At the DFT-r2SCAN level, an extra Au atom in amorphous Ru80P20 (relaxed from the largest voids, mean over sites) (remark: a learned potential made the glass) shows a Bader charge of Au at the transition state of the easiest hop of -0.33 e, a volume of the Bader basin of Au at the easiest hop's saddle of 17.7 Å3, a magnetic moment of Au at the easiest hop's saddle of 0 μB and a distance from Au to its nearest atom at the easiest hop's saddle of 2.45 Å.

At the DFT-r2SCAN level, gold replacing aluminum (AuAl) in niobium trialuminide (I4/mmm) (the lowest of the inequivalent sites) shows a q_Bader(Au) of -2.41 e, an atomic magnetic moment of gold of 0 μB, a trace of the relaxation volume tensor of 3.1 Å3, a shortest Au-Al interatomic distance of 2.68 Å and a shortest Au-Nb interatomic distance of 2.95 Å.

According to DFT-r2SCAN, gold replacing tantalum (AuTa) in Ta₄N₃ (I4/mmm) (vacancy-ordered rock-salt structure, the lowest of the inequivalent sites) has a q_Bader(Au) of -0.41 e, an atomic magnetic moment of gold of 0 μB, a trace of the relaxation volume tensor of 5.2 Å3, a shortest Au-N interatomic distance of 2.46 Å and a shortest Au-Ta interatomic distance of 2.66 Å.

At the DFT-r2SCAN level, interstitial gold (Auᵢ) diffusion in titanium diboride (P6/mmm) shows a QB(Au, TS) from Bader charge analysis of -0.85 e, a magnetic moment of Au at the transition state of 0 μB, a defect relaxation volume in the saddle-point configuration of 28.8 Å3, a nearest gold-boron distance at the transition state of 2.09 Å and a nearest gold-titanium distance at the transition state of 2.17 Å.

At the DFT-r2SCAN level, cleavage through a sheet of Au on Ir sites in the (111) plane of Ir (Fm-3m) (3.91 Au per nm² or 1 per 4 primitive cells of the plane, neutral cell, cut between atomic planes 2.22 Å apart, with Au in the crystal before cleaving) shows a q_Bader(Au) of -0.07 e, a shortest Au-Ir interatomic distance of 2.718 Å and a dilation normal to the plane of the sheet of 0.08 Å.

At the DFT-r2SCAN level, substitutional Au on the Ta site in amorphous Ta₄₀W₃₅Si₂₅ (mean over sites) (remark: a learned potential made the glass) shows a net atomic charge of Au from Bader analysis of -1.05 e, a Bader atomic volume of Au of 19.2 Å3, a local moment on the Au atom of 0 μB and a nearest-neighbor distance of Au of 2.52 Å.